Relaxed structures from a DFT study of these cases:
- C on N's site with added H near the interface of pseudomorphic Al0.25Ga0.75N on GaN(0001)
- C on N's site near the interface of pseudomorphic Al0.25Ga0.75N on GaN(0001)

They can include metastable forms and reference structures, such as a clean host or a free molecule. Learned potentials proposed many of the starting structures, and made any amorphous part.

A periodic cell (Al20CGa140N159, charge +1, net moment 2 μB), relaxed in r2SCAN:
320
Lattice="12.7344 0 0 0 11.0283 0 0 0 25.7721" pbc="T T T"
N 0.001 1.839 0.713
N 3.184 1.838 0.668
N 6.368 1.839 0.714
N 9.552 1.838 0.669
N 1.591 4.593 0.713
N 4.777 4.594 0.714
N 7.958 4.594 0.715
N 11.145 4.594 0.713
N 0.001 7.352 0.668
N 3.184 7.354 0.714
N 6.368 7.352 0.669
N 9.552 7.354 0.714
N 1.594 10.108 0.714
N 4.774 10.108 0.714
N 7.961 10.108 0.715
N 11.142 10.108 0.714
Ga 1.598 0.922 1.338
Ga 4.771 0.922 1.338
Ga 7.965 0.922 1.338
Ga 11.139 0.922 1.337
Ga 0.001 3.675 1.349
Ga 3.185 3.67 1.337
Ga 6.368 3.676 1.349
Ga 9.552 3.67 1.338
Ga 1.588 6.435 1.337
Ga 4.782 6.436 1.338
Ga 7.955 6.436 1.338
Ga 11.149 6.435 1.337
Ga 0.001 9.184 1.337
Ga 3.185 9.19 1.349
Ga 6.368 9.184 1.338
Ga 9.552 9.19 1.35
N 1.592 0.921 3.294
N 4.771 0.921 3.294
N 7.959 0.921 3.294
N 11.139 0.921 3.294
N 3.182 3.674 3.294
N 6.365 3.677 3.302
N 9.549 3.675 3.294
N 12.732 3.677 3.301
N 1.588 6.435 3.294
N 4.775 6.435 3.294
N 7.955 6.435 3.294
N 11.142 6.435 3.294
N 3.182 9.191 3.302
N 6.365 9.189 3.294
N 9.549 9.191 3.301
N 12.732 9.189 3.294
Ga 3.181 1.838 3.935
Ga 6.364 1.838 3.931
Ga 9.548 1.839 3.934
Ga 12.732 1.837 3.931
Ga 1.59 4.596 3.931
Ga 4.772 4.596 3.931
Ga 7.957 4.596 3.931
Ga 11.139 4.596 3.93
Ga 3.181 7.352 3.93
Ga 6.365 7.353 3.935
Ga 9.548 7.352 3.931
Ga 12.732 7.352 3.934
Ga 1.588 10.11 3.931
Ga 4.774 10.11 3.931
Ga 7.955 10.11 3.931
Ga 11.141 10.11 3.93
N 3.18 1.84 5.889
N 6.363 1.839 5.887
N 9.547 1.84 5.888
N 12.731 1.839 5.886
N 1.589 4.597 5.887
N 4.772 4.597 5.887
N 7.956 4.597 5.886
N 11.138 4.597 5.886
N 3.18 7.354 5.886
N 6.364 7.354 5.888
N 9.547 7.353 5.886
N 12.731 7.354 5.888
N 1.588 10.111 5.887
N 4.772 10.112 5.887
N 7.955 10.111 5.887
N 11.139 10.111 5.886
Ga 1.588 0.92 6.523
Ga 4.773 0.921 6.524
Ga 7.955 0.92 6.524
Ga 11.139 0.92 6.522
Ga 3.181 3.679 6.523
Ga 6.365 3.678 6.523
Ga 9.548 3.678 6.523
Ga 12.731 3.678 6.521
Ga 1.589 6.435 6.522
Ga 4.773 6.435 6.523
Ga 7.957 6.435 6.524
Ga 11.139 6.435 6.523
Ga 3.181 9.192 6.523
Ga 6.364 9.193 6.524
Ga 9.547 9.192 6.523
Ga 12.731 9.192 6.522
N 1.585 0.921 8.479
N 4.769 0.922 8.48
N 7.952 0.922 8.479
N 11.135 0.921 8.476
N 3.178 3.68 8.479
N 6.362 3.678 8.48
N 9.545 3.679 8.477
N 12.728 3.679 8.478
N 1.587 6.437 8.477
N 4.77 6.437 8.478
N 7.953 6.436 8.478
N 11.136 6.435 8.477
N 3.179 9.193 8.48
N 6.361 9.194 8.479
N 9.544 9.193 8.479
N 12.727 9.192 8.476
Ga 3.177 1.841 9.11
Ga 6.361 1.84 9.116
Ga 9.543 1.841 9.113
Ga 12.725 1.84 9.11
Ga 1.585 4.6 9.111
Ga 4.771 4.6 9.112
Ga 7.955 4.599 9.116
Ga 11.134 4.598 9.115
Ga 3.178 7.354 9.115
Ga 6.362 7.356 9.114
Ga 9.545 7.353 9.115
Ga 12.727 7.354 9.112
Ga 1.584 10.109 9.111
Ga 4.771 10.113 9.115
Ga 7.952 10.113 9.116
Ga 11.136 10.112 9.114
N 3.173 1.843 11.07
N 6.358 1.839 11.075
N 9.541 1.841 11.065
N 12.722 1.84 11.066
N 1.585 4.603 11.068
N 4.77 4.603 11.069
N 7.955 4.599 11.071
N 11.133 4.598 11.07
N 3.178 7.354 11.07
N 6.362 7.358 11.066
N 9.545 7.352 11.07
N 12.727 7.354 11.063
N 1.582 10.109 11.067
N 4.771 10.116 11.075
N 7.95 10.114 11.071
N 11.137 10.113 11.068
Ga 1.575 0.917 11.69
Ga 4.766 0.924 11.704
Ga 7.954 0.922 11.712
Ga 11.13 0.921 11.707
Ga 3.178 3.688 11.692
Ga 6.363 3.68 11.701
Ga 9.545 3.677 11.71
Ga 12.727 3.679 11.698
Ga 1.584 6.441 11.708
Ga 4.773 6.441 11.709
Ga 7.952 6.437 11.71
Ga 11.137 6.436 11.709
Ga 3.177 9.193 11.7
Ga 6.363 9.193 11.712
Ga 9.544 9.192 11.699
Ga 12.724 9.188 11.707
N 6.362 3.679 13.649
N 12.73 3.677 13.646
N 3.178 9.196 13.648
N 9.542 9.191 13.645
N 1.596 0.931 13.653
N 4.728 0.947 13.684
N 7.979 0.94 13.671
N 11.099 0.935 13.666
N 9.545 3.641 13.669
N 3.176 3.66 13.658
N 1.556 6.458 13.667
N 4.803 6.46 13.667
N 7.923 6.454 13.669
N 11.166 6.45 13.668
N 6.359 9.163 13.671
N 12.723 9.152 13.665
Al 3.143 1.854 14.2
Ga 6.362 1.844 14.297
Al 9.542 1.84 14.273
Ga 12.715 1.839 14.284
Ga 1.581 4.605 14.285
Ga 4.779 4.607 14.286
Ga 7.957 4.599 14.288
Ga 11.137 4.595 14.287
Ga 3.18 7.356 14.287
Al 6.365 7.359 14.273
Ga 9.546 7.353 14.287
Al 12.725 7.351 14.272
Ga 1.579 10.1 14.284
Ga 4.768 10.111 14.296
Ga 7.954 10.112 14.289
Ga 11.133 10.108 14.285
C 3.186 1.833 16.244
N 9.552 1.838 16.166
N 12.714 1.865 16.239
N 1.563 4.59 16.24
N 4.836 4.615 16.239
N 7.937 4.58 16.243
N 11.178 4.571 16.242
N 12.726 7.34 16.165
N 3.186 7.39 16.243
N 6.378 7.362 16.167
N 9.553 7.385 16.243
N 1.599 10.051 16.237
N 7.993 10.094 16.245
N 11.105 10.086 16.241
N 6.39 1.876 16.251
N 4.753 10.084 16.251
Ga 1.563 0.873 16.828
Al 0.008 3.669 16.843
Ga 3.221 3.725 16.839
Al 6.379 3.683 16.848
Ga 11.146 6.427 16.85
Al 3.181 9.19 16.847
Al 9.551 9.185 16.847
Ga 4.814 0.911 16.889
Ga 7.98 0.92 16.856
Ga 11.127 0.914 16.851
Ga 9.557 3.667 16.85
Ga 1.585 6.448 16.851
Ga 7.958 6.436 16.851
Ga 4.794 6.46 16.853
Ga 6.381 9.182 16.856
Ga 12.718 9.164 16.851
N 0.005 3.673 18.733
N 6.374 3.676 18.739
N 3.187 9.189 18.738
N 9.552 9.188 18.737
N 1.623 0.929 18.802
N 4.767 0.928 18.838
N 8 0.936 18.81
N 11.111 0.934 18.806
N 3.193 3.647 18.805
N 9.555 3.635 18.806
N 11.177 6.448 18.805
N 1.561 6.453 18.805
N 4.814 6.457 18.808
N 7.929 6.451 18.806
N 6.373 9.15 18.81
N 12.732 9.146 18.806
Ga -0.001 1.843 19.409
Al 3.189 1.835 19.396
Ga 6.385 1.849 19.426
Al 9.557 1.837 19.415
Ga 1.585 4.593 19.41
Ga 4.794 4.597 19.416
Ga 7.961 4.592 19.414
Ga 11.152 4.589 19.412
Al -0.001 7.348 19.413
Ga 3.186 7.356 19.415
Al 6.374 7.35 19.416
Ga 9.554 7.356 19.414
Ga 1.597 10.095 19.413
Ga 4.775 10.092 19.424
Ga 7.97 10.105 19.417
Ga 11.137 10.103 19.415
N 3.186 1.837 21.29
N 9.555 1.837 21.302
N 0.003 7.35 21.3
N 6.371 7.351 21.302
N 0.004 1.873 21.366
N 6.374 1.877 21.378
N 1.563 4.574 21.365
N 4.813 4.576 21.37
N 7.931 4.575 21.37
N 11.179 4.574 21.368
N 3.186 7.388 21.37
N 9.554 7.388 21.37
N 1.627 10.088 21.368
N 4.745 10.086 21.376
N 7.995 10.089 21.373
N 11.112 10.088 21.37
Ga 1.603 0.922 21.971
Ga 4.771 0.923 21.972
Ga 7.972 0.921 21.979
Ga 11.14 0.92 21.975
Al 0.003 3.674 21.973
Ga 3.187 3.666 21.971
Al 6.373 3.677 21.979
Ga 9.555 3.667 21.976
Ga 1.588 6.435 21.974
Ga 4.785 6.437 21.976
Ga 7.957 6.435 21.976
Ga 11.152 6.434 21.975
Ga 0.001 9.18 21.975
Al 3.185 9.187 21.977
Ga 6.372 9.18 21.979
Al 9.554 9.188 21.977
N 1.629 0.938 23.928
N 4.742 0.938 23.929
N 7.996 0.938 23.933
N 11.111 0.938 23.93
N 3.185 3.634 23.928
N 9.553 3.635 23.931
N 0.002 3.674 23.865
N 6.369 3.676 23.87
N 1.559 6.451 23.93
N 4.811 6.452 23.931
N 7.926 6.452 23.932
N 11.179 6.452 23.93
N 0.002 9.149 23.93
N 6.369 9.149 23.933
N 3.184 9.189 23.869
N 9.553 9.189 23.869
Ga 0.003 1.841 24.532
Al 3.185 1.837 24.541
Ga 6.369 1.841 24.533
Al 9.553 1.837 24.542
Ga 1.59 4.591 24.532
Ga 4.78 4.592 24.533
Ga 7.958 4.592 24.534
Ga 11.149 4.591 24.532
Al 0.002 7.35 24.541
Ga 3.185 7.354 24.533
Al 6.369 7.35 24.543
Ga 9.553 7.355 24.533
Ga 1.597 10.106 24.532
Ga 4.773 10.106 24.532
Ga 7.965 10.106 24.535
Ga 11.141 10.106 24.533

A periodic cell (Al20CGa140N159, charge -1), relaxed in r2SCAN:
320
Lattice="12.7344 0 0 0 11.0283 0 0 0 25.7721" pbc="T T T"
N 3.182 1.839 0.664
N 6.366 1.841 0.711
N 9.55 1.839 0.667
N 12.733 1.841 0.711
N 1.589 4.595 0.71
N 4.776 4.595 0.71
N 7.957 4.595 0.713
N 11.143 4.595 0.713
N 3.182 7.355 0.713
N 6.367 7.353 0.667
N 9.55 7.355 0.712
N 12.733 7.353 0.667
N 1.592 10.109 0.711
N 4.773 10.109 0.711
N 7.96 10.109 0.713
N 11.139 10.109 0.713
Ga 1.596 0.923 1.333
Ga 4.769 0.923 1.333
Ga 7.962 0.923 1.334
Ga 11.136 0.923 1.334
Ga -0.001 3.677 1.345
Ga 3.182 3.671 1.332
Ga 6.365 3.677 1.345
Ga 9.549 3.671 1.335
Ga 1.585 6.436 1.334
Ga 4.779 6.436 1.334
Ga 7.953 6.437 1.335
Ga 11.146 6.437 1.335
Ga -0.001 9.185 1.334
Ga 3.182 9.191 1.345
Ga 6.366 9.185 1.334
Ga 9.549 9.191 1.347
N 1.592 0.921 3.29
N 4.772 0.921 3.29
N 7.96 0.921 3.291
N 11.139 0.921 3.291
N 3.182 3.675 3.289
N 6.366 3.677 3.298
N 9.549 3.675 3.291
N 12.733 3.677 3.298
N 1.588 6.435 3.29
N 4.776 6.435 3.29
N 7.956 6.435 3.292
N 11.143 6.435 3.292
N 3.182 9.191 3.297
N 6.366 9.189 3.291
N 9.549 9.19 3.299
N 12.733 9.189 3.291
Ga 3.182 1.839 3.931
Ga 6.366 1.838 3.928
Ga 9.55 1.839 3.933
Ga 12.733 1.838 3.928
Ga 1.591 4.596 3.928
Ga 4.773 4.596 3.928
Ga 7.959 4.596 3.929
Ga 11.14 4.596 3.929
Ga 3.182 7.352 3.927
Ga 6.366 7.353 3.932
Ga 9.55 7.352 3.931
Ga 12.733 7.353 3.932
Ga 1.59 10.11 3.928
Ga 4.775 10.11 3.928
Ga 7.957 10.11 3.929
Ga 11.142 10.11 3.929
N 3.182 1.839 5.883
N 6.367 1.838 5.881
N 9.55 1.839 5.885
N 12.733 1.838 5.881
N 1.591 4.596 5.881
N 4.774 4.596 5.881
N 7.959 4.596 5.883
N 11.14 4.596 5.883
N 3.183 7.352 5.881
N 6.367 7.353 5.885
N 9.55 7.352 5.885
N 12.732 7.353 5.885
N 1.59 10.11 5.881
N 4.775 10.11 5.881
N 7.958 10.11 5.883
N 11.141 10.11 5.883
Ga 1.59 0.919 6.521
Ga 4.775 0.919 6.521
Ga 7.958 0.919 6.523
Ga 11.141 0.919 6.523
Ga 3.182 3.678 6.521
Ga 6.366 3.677 6.521
Ga 9.55 3.677 6.525
Ga 12.733 3.677 6.521
Ga 1.591 6.434 6.523
Ga 4.774 6.434 6.523
Ga 7.958 6.433 6.525
Ga 11.141 6.433 6.525
Ga 3.182 9.19 6.521
Ga 6.367 9.191 6.523
Ga 9.55 9.191 6.525
Ga 12.732 9.191 6.523
N 1.589 0.919 8.471
N 4.775 0.919 8.471
N 7.959 0.919 8.473
N 11.14 0.919 8.473
N 3.182 3.679 8.471
N 6.367 3.678 8.473
N 9.549 3.677 8.476
N 12.732 3.678 8.473
N 1.59 6.436 8.473
N 4.774 6.436 8.473
N 7.958 6.433 8.477
N 11.141 6.433 8.477
N 3.182 9.19 8.472
N 6.367 9.19 8.473
N 9.549 9.19 8.479
N 12.731 9.19 8.473
Ga 3.182 1.839 9.11
Ga 6.367 1.839 9.114
Ga 9.55 1.838 9.117
Ga 12.732 1.839 9.114
Ga 1.59 4.598 9.114
Ga 4.775 4.598 9.114
Ga 7.959 4.596 9.12
Ga 11.141 4.596 9.12
Ga -0.001 7.353 9.117
Ga 3.182 7.352 9.119
Ga 6.366 7.353 9.117
Ga 9.55 7.351 9.12
Ga 1.59 10.109 9.114
Ga 4.775 10.109 9.114
Ga 7.956 10.111 9.119
Ga 11.143 10.111 9.119
N 3.183 1.839 11.052
N 6.37 1.839 11.06
N 9.55 1.838 11.065
N 12.729 1.839 11.06
N 1.588 4.6 11.061
N 4.776 4.6 11.061
N 7.96 4.596 11.072
N 11.139 4.596 11.072
N 3.183 7.35 11.07
N 6.367 7.353 11.065
N 9.55 7.35 11.072
N 12.732 7.353 11.065
N 1.588 10.106 11.06
N 4.777 10.106 11.06
N 7.955 10.111 11.07
N 11.144 10.111 11.07
Ga 1.589 0.918 11.702
Ga 4.776 0.918 11.702
Ga 7.958 0.922 11.717
Ga 11.141 0.922 11.717
Ga 0.002 3.675 11.706
Ga 3.182 3.68 11.702
Ga 6.363 3.675 11.706
Ga 9.55 3.674 11.717
Ga 1.589 6.434 11.718
Ga 4.775 6.434 11.718
Ga 7.955 6.434 11.717
Ga 11.144 6.434 11.717
Ga 0.001 9.19 11.717
Ga 3.182 9.193 11.706
Ga 6.364 9.19 11.717
Ga 9.55 9.192 11.706
N 1.609 0.931 13.637
N 4.756 0.931 13.637
N 0.001 3.676 13.648
N 3.182 3.657 13.637
N 6.363 3.676 13.648
N 3.182 9.195 13.647
N 9.549 9.189 13.648
N 7.99 0.937 13.67
N 11.109 0.937 13.67
N 9.549 3.64 13.672
N 7.927 6.449 13.672
N 11.172 6.45 13.672
N 1.559 6.455 13.671
N 4.806 6.455 13.671
N 6.368 9.154 13.67
N 12.731 9.154 13.67
Ga 0.008 1.834 14.3
Al 3.183 1.84 14.268
Ga 6.357 1.834 14.3
Al 9.55 1.836 14.28
Ga 1.599 4.593 14.3
Ga 4.765 4.593 14.3
Ga 7.953 4.591 14.294
Ga 11.146 4.591 14.294
Al -0.001 7.354 14.281
Ga 3.182 7.358 14.294
Al 6.365 7.354 14.281
Ga 9.55 7.351 14.293
Ga 1.591 10.12 14.3
Ga 4.774 10.12 14.3
Ga 7.957 10.11 14.293
Ga 11.142 10.11 14.293
C 3.182 1.84 16.186
N 9.55 1.836 16.171
N 6.394 1.871 16.249
N 12.706 1.871 16.249
N 1.547 4.606 16.25
N 4.817 4.607 16.25
N 7.929 4.575 16.249
N 11.17 4.576 16.249
N 3.182 7.395 16.249
N 6.377 7.354 16.172
N 9.55 7.386 16.248
N 12.722 7.354 16.172
N 1.603 10.071 16.25
N 4.762 10.07 16.249
N 7.995 10.09 16.247
N 11.104 10.09 16.247
Ga 1.619 0.937 16.848
Ga 4.746 0.937 16.847
Ga 3.182 3.647 16.847
Al 0.007 3.672 16.843
Al 6.358 3.672 16.843
Ga 9.55 3.664 16.849
Ga 1.582 6.445 16.849
Ga 4.783 6.445 16.849
Ga 7.951 6.432 16.849
Ga 11.148 6.433 16.849
Al 3.182 9.202 16.843
Al 9.549 9.188 16.846
Ga 7.966 0.923 16.851
Ga 11.133 0.923 16.851
Ga 6.37 9.182 16.851
Ga 12.729 9.182 16.851
N 6.366 3.677 18.741
N 12.733 3.677 18.741
N 3.182 9.194 18.742
N 9.549 9.188 18.741
N 1.604 0.928 18.838
N 4.761 0.928 18.838
N 7.996 0.937 18.813
N 11.103 0.937 18.813
N 9.549 3.636 18.81
N 3.182 3.663 18.838
N 1.555 6.46 18.812
N 4.81 6.461 18.812
N 7.926 6.45 18.811
N 11.173 6.451 18.811
N 6.372 9.149 18.813
N 12.727 9.149 18.813
Al 3.182 1.84 19.381
Ga 6.367 1.842 19.412
Al 9.55 1.837 19.411
Ga 12.733 1.842 19.412
Ga 1.587 4.597 19.41
Ga 4.777 4.597 19.41
Ga 7.95 4.589 19.408
Ga 11.149 4.589 19.407
Ga 3.182 7.364 19.407
Al 6.368 7.353 19.41
Ga 9.55 7.357 19.409
Al 12.731 7.353 19.41
Ga 1.592 10.108 19.411
Ga 4.772 10.108 19.411
Ga 7.963 10.107 19.41
Ga 11.135 10.107 19.41
N 3.182 1.839 21.294
N 9.55 1.839 21.304
N 6.368 7.353 21.304
N 12.731 7.353 21.304
N 6.371 1.879 21.379
N 12.728 1.879 21.379
N 1.553 4.58 21.378
N 4.812 4.58 21.378
N 7.926 4.577 21.372
N 11.173 4.577 21.372
N 3.182 7.39 21.373
N 9.55 7.391 21.372
N 1.623 10.085 21.379
N 4.742 10.085 21.379
N 7.992 10.091 21.374
N 11.107 10.091 21.374
Ga 1.599 0.925 21.96
Ga 4.766 0.924 21.96
Ga 7.964 0.924 21.972
Ga 11.135 0.924 21.972
Ga 3.182 3.668 21.959
Al 6.367 3.678 21.973
Ga 9.549 3.669 21.97
Al 12.732 3.678 21.973
Ga 1.584 6.438 21.97
Ga 4.781 6.438 21.97
Ga 7.952 6.437 21.97
Ga 11.147 6.437 21.97
Al 3.182 9.189 21.974
Ga 6.366 9.184 21.971
Al 9.549 9.191 21.972
Ga 12.733 9.184 21.971
N 1.625 0.94 23.927
N 4.739 0.94 23.927
N 7.993 0.939 23.933
N 11.105 0.939 23.933
N 3.182 3.637 23.927
N 9.549 3.636 23.931
N 6.367 3.678 23.87
N 12.732 3.678 23.87
N 1.555 6.455 23.932
N 4.809 6.455 23.932
N 7.923 6.454 23.931
N 11.176 6.454 23.931
N 3.182 9.19 23.87
N 6.367 9.15 23.933
N 9.549 9.19 23.868
N 12.732 9.15 23.933
Ga 0 1.842 24.526
Al 3.182 1.839 24.533
Ga 6.365 1.842 24.526
Al 9.55 1.839 24.539
Ga 1.588 4.593 24.526
Ga 4.777 4.593 24.526
Ga 7.954 4.594 24.53
Ga 11.145 4.594 24.53
Ga 3.182 7.357 24.529
Al 6.366 7.353 24.539
Ga 9.55 7.357 24.529
Al 12.733 7.353 24.539
Ga 1.594 10.109 24.526
Ga 4.771 10.109 24.526
Ga 7.962 10.108 24.529
Ga 11.137 10.108 24.529

A periodic cell (Al20CGa140N159, net moment 1 μB), relaxed in r2SCAN:
320
Lattice="12.7344 0 0 0 11.0283 0 0 0 25.7721" pbc="T T T"
N -0.001 1.841 0.712
N 3.182 1.839 0.666
N 6.366 1.841 0.712
N 9.55 1.839 0.668
N 1.589 4.595 0.712
N 4.776 4.595 0.712
N 7.956 4.595 0.713
N 11.143 4.595 0.713
N -0.001 7.353 0.667
N 3.182 7.355 0.713
N 6.366 7.353 0.668
N 9.55 7.355 0.713
N 1.592 10.11 0.712
N 4.772 10.109 0.712
N 7.959 10.109 0.713
N 11.14 10.109 0.713
Ga 1.596 0.923 1.337
Ga 4.769 0.923 1.337
Ga 7.962 0.923 1.337
Ga 11.136 0.923 1.337
Ga -0.001 3.677 1.348
Ga 3.182 3.671 1.336
Ga 6.365 3.677 1.348
Ga 9.55 3.671 1.337
Ga 1.586 6.437 1.337
Ga 4.779 6.437 1.337
Ga 7.952 6.437 1.337
Ga 11.147 6.437 1.337
Ga -0.001 9.185 1.337
Ga 3.182 9.191 1.348
Ga 6.365 9.185 1.337
Ga 9.55 9.191 1.349
N 1.593 0.921 3.293
N 4.772 0.921 3.293
N 7.959 0.921 3.293
N 11.14 0.921 3.293
N -0.001 3.677 3.3
N 3.182 3.674 3.293
N 6.365 3.677 3.3
N 9.549 3.675 3.293
N 1.589 6.435 3.293
N 4.776 6.435 3.293
N 7.956 6.435 3.293
N 11.143 6.435 3.293
N -0.001 9.189 3.293
N 3.182 9.191 3.3
N 6.365 9.189 3.293
N 9.549 9.191 3.301
Ga -0.001 1.838 3.93
Ga 3.182 1.839 3.934
Ga 6.366 1.838 3.93
Ga 9.55 1.839 3.933
Ga 1.591 4.596 3.93
Ga 4.773 4.596 3.93
Ga 7.958 4.596 3.93
Ga 11.141 4.596 3.93
Ga -0.001 7.353 3.933
Ga 3.182 7.352 3.93
Ga 6.366 7.353 3.933
Ga 9.55 7.352 3.93
Ga 1.59 10.111 3.93
Ga 4.775 10.111 3.93
Ga 7.957 10.11 3.93
Ga 11.142 10.11 3.93
N -0.001 1.838 5.886
N 3.182 1.839 5.889
N 6.366 1.838 5.886
N 9.55 1.839 5.888
N 1.591 4.596 5.886
N 4.774 4.596 5.886
N 7.958 4.596 5.886
N 11.141 4.596 5.886
N -0.001 7.353 5.888
N 3.182 7.353 5.886
N 6.366 7.353 5.888
N 9.55 7.352 5.886
N 1.59 10.11 5.886
N 4.774 10.111 5.886
N 7.957 10.11 5.886
N 11.142 10.11 5.886
Ga 1.59 0.92 6.523
Ga 4.774 0.919 6.523
Ga 7.957 0.919 6.522
Ga 11.142 0.919 6.522
Ga 3.182 3.677 6.523
Ga 6.366 3.677 6.522
Ga 9.55 3.677 6.523
Ga 12.733 3.677 6.522
Ga 1.591 6.434 6.523
Ga 4.774 6.434 6.523
Ga 7.958 6.434 6.522
Ga 11.141 6.434 6.522
Ga 3.182 9.191 6.522
Ga 6.366 9.191 6.522
Ga 9.549 9.191 6.522
Ga 12.733 9.191 6.522
N 1.59 0.92 8.479
N 4.774 0.92 8.479
N 7.957 0.92 8.477
N 11.141 0.919 8.477
N 3.182 3.677 8.48
N 6.366 3.677 8.48
N 9.549 3.677 8.477
N 12.733 3.677 8.48
N 1.591 6.434 8.477
N 4.774 6.434 8.477
N 7.958 6.433 8.477
N 11.141 6.433 8.477
N 3.182 9.191 8.479
N 6.366 9.191 8.477
N 9.549 9.191 8.478
N 12.733 9.191 8.477
Ga 3.182 1.839 9.113
Ga 6.367 1.838 9.114
Ga 9.55 1.839 9.112
Ga 12.732 1.838 9.114
Ga 1.591 4.597 9.114
Ga 4.774 4.597 9.114
Ga 7.959 4.596 9.115
Ga 11.14 4.596 9.115
Ga 3.182 7.352 9.115
Ga 6.367 7.353 9.113
Ga 9.55 7.351 9.115
Ga 12.732 7.353 9.112
Ga 1.589 10.109 9.114
Ga 4.776 10.109 9.114
Ga 7.957 10.11 9.114
Ga 11.142 10.11 9.114
N 3.182 1.839 11.072
N 6.367 1.837 11.071
N 9.55 1.839 11.064
N 12.732 1.837 11.071
N 1.592 4.599 11.072
N 4.773 4.599 11.072
N 7.96 4.596 11.071
N 11.139 4.596 11.071
N 9.55 7.35 11.069
N 3.182 7.351 11.071
N 6.367 7.353 11.064
N 12.732 7.353 11.064
N 1.588 10.11 11.071
N 4.777 10.11 11.071
N 7.956 10.111 11.069
N 11.143 10.111 11.069
Ga 1.587 0.918 11.702
Ga 4.778 0.918 11.702
Ga 7.961 0.919 11.71
Ga 11.138 0.919 11.71
Ga 3.182 3.682 11.702
Ga 6.367 3.677 11.702
Ga 9.549 3.674 11.711
Ga 12.732 3.677 11.702
Ga 1.588 6.438 11.711
Ga 4.776 6.438 11.711
Ga 7.957 6.434 11.71
Ga 11.142 6.434 11.71
Ga 3.182 9.191 11.702
Ga 6.368 9.188 11.71
Ga 9.549 9.19 11.699
Ga 12.73 9.188 11.71
N -0.001 3.677 13.648
N 6.365 3.677 13.648
N 3.182 9.193 13.648
N 9.549 9.189 13.645
N 1.616 0.935 13.671
N 4.748 0.935 13.671
N 7.99 0.935 13.666
N 11.108 0.935 13.666
N 3.182 3.648 13.671
N 9.549 3.639 13.669
N 7.928 6.45 13.668
N 1.559 6.456 13.668
N 4.806 6.456 13.668
N 11.171 6.45 13.668
N 6.369 9.155 13.667
N 12.73 9.155 13.667
Al 3.182 1.84 14.215
Ga 6.375 1.841 14.295
Al 9.549 1.837 14.274
Ga 12.724 1.841 14.295
Ga 1.583 4.604 14.295
Ga 4.781 4.604 14.295
Ga 7.959 4.595 14.29
Ga 11.14 4.595 14.29
Ga 3.182 7.355 14.291
Al 6.37 7.353 14.275
Ga 9.55 7.352 14.288
Al 12.729 7.353 14.275
Ga 1.587 10.101 14.295
Ga 4.777 10.101 14.295
Ga 7.96 10.109 14.289
Ga 11.139 10.109 14.289
N 9.55 1.838 16.166
N 6.4 1.873 16.244
N 12.699 1.873 16.244
N 1.543 4.611 16.245
N 4.822 4.611 16.245
N 7.93 4.576 16.244
N 11.169 4.576 16.244
N 3.183 7.394 16.245
N 6.379 7.353 16.166
N 9.55 7.386 16.244
N 12.721 7.353 16.166
N 1.6 10.064 16.244
N 4.764 10.064 16.245
N 7.995 10.09 16.244
N 11.104 10.09 16.244
C 3.183 1.84 16.273
Ga 1.56 0.903 16.835
Ga 4.804 0.903 16.836
Ga 3.183 3.714 16.835
Al 6.366 3.677 16.843
Ga 9.55 3.666 16.848
Al 12.733 3.677 16.843
Ga 7.954 6.432 16.849
Ga 11.145 6.432 16.849
Ga 1.577 6.455 16.85
Ga 4.788 6.455 16.85
Al 3.182 9.195 16.844
Al 9.549 9.186 16.846
Ga 7.977 0.92 16.851
Ga 11.122 0.92 16.851
Ga 6.38 9.175 16.851
Ga 12.719 9.174 16.851
N 6.367 3.677 18.736
N 12.732 3.677 18.736
N 3.182 9.193 18.736
N 9.549 9.188 18.738
N 1.611 0.932 18.812
N 4.754 0.932 18.814
N 7.995 0.937 18.809
N 11.104 0.937 18.808
N 9.549 3.636 18.806
N 3.182 3.654 18.812
N 1.555 6.459 18.808
N 4.81 6.46 18.808
N 7.926 6.451 18.807
N 11.173 6.451 18.807
N 6.371 9.15 18.809
N 12.728 9.15 18.808
Al 3.183 1.839 19.386
Ga 6.372 1.846 19.411
Al 9.55 1.838 19.413
Ga 12.727 1.847 19.41
Ga 1.58 4.598 19.409
Ga 4.785 4.598 19.409
Ga 7.953 4.591 19.411
Ga 11.146 4.591 19.41
Ga 3.183 7.361 19.41
Al 6.369 7.353 19.413
Ga 9.55 7.358 19.412
Al 12.73 7.353 19.413
Ga 1.593 10.101 19.41
Ga 4.771 10.101 19.41
Ga 7.965 10.106 19.413
Ga 11.134 10.106 19.413
N 3.183 1.839 21.285
N 9.55 1.839 21.302
N 6.367 7.353 21.301
N 12.732 7.353 21.301
N 6.368 1.877 21.369
N 12.732 1.877 21.369
N 1.556 4.578 21.368
N 4.808 4.578 21.368
N 7.926 4.577 21.369
N 11.174 4.577 21.369
N 3.183 7.391 21.369
N 9.55 7.391 21.37
N 1.623 10.09 21.369
N 4.742 10.089 21.369
N 7.992 10.091 21.371
N 11.108 10.091 21.371
Ga 1.599 0.925 21.966
Ga 4.766 0.924 21.966
Ga 7.965 0.923 21.974
Ga 11.135 0.923 21.974
Ga 3.182 3.668 21.966
Al 6.367 3.677 21.973
Ga 9.55 3.669 21.974
Al 12.732 3.677 21.973
Ga 1.584 6.438 21.973
Ga 4.781 6.438 21.973
Ga 7.952 6.437 21.974
Ga 11.147 6.437 21.974
Al 3.182 9.191 21.973
Ga 6.367 9.183 21.974
Al 9.55 9.19 21.975
Ga 12.732 9.183 21.974
N 1.626 0.94 23.925
N 4.739 0.94 23.925
N 7.992 0.94 23.93
N 11.107 0.94 23.93
N 3.182 3.636 23.925
N 9.549 3.637 23.93
N 6.366 3.677 23.866
N 12.733 3.677 23.866
N 1.556 6.454 23.93
N 4.809 6.454 23.93
N 7.923 6.454 23.93
N 11.176 6.454 23.93
N -0.001 9.151 23.93
N 3.182 9.191 23.866
N 6.366 9.151 23.93
N 9.549 9.191 23.868
Ga 0 1.843 24.53
Al 3.183 1.839 24.538
Ga 6.365 1.843 24.53
Al 9.55 1.839 24.541
Ga 1.588 4.593 24.53
Ga 4.777 4.593 24.53
Ga 7.954 4.593 24.532
Ga 11.145 4.593 24.532
Al -0.001 7.353 24.541
Ga 3.182 7.357 24.532
Al 6.366 7.353 24.541
Ga 9.55 7.357 24.533
Ga 1.595 10.109 24.53
Ga 4.77 10.109 24.53
Ga 7.961 10.108 24.532
Ga 11.138 10.108 24.532
